Computed values

* gas-phase reaction PbCl → Pb + Cl: PBE0-D3(BJ) (remark: spin-orbit coupling is treated only roughly) Pb-Cl distance to the leaving ligand in the reactant 2.460 Å, total Wiberg-Mayer bond order to the leaving ligand 0.98, relaxed force constant of the bond that breaks 173 N/m, Bader charge on the leaving ligand in the reactant -0.60 e, electronic dissociation energy to unrelaxed fragments 371 kJ/mol